Calculated properties

Q: What does r²SCAN+U give for perovskite cerium scandate?
A: The O a-axis RMS displacement at 298 K is 0.084 angstrom, the r.m.s. amplitude of vibration of oxygen parallel to the b axis at 298 K is 0.090 angstrom and the rms thermal displacement of O atoms parallel to c at 298 K is 0.084 angstrom.

Task: estimate the r²SCAN+U result for rhabdophane-type cerium orthophosphate (600 K).
Answer: frequency ω at which the normalized cumulative κ_L reaches 50% 54 cm^-1 and frequency ω at which the normalized cumulative κ_L reaches 90% 196 cm^-1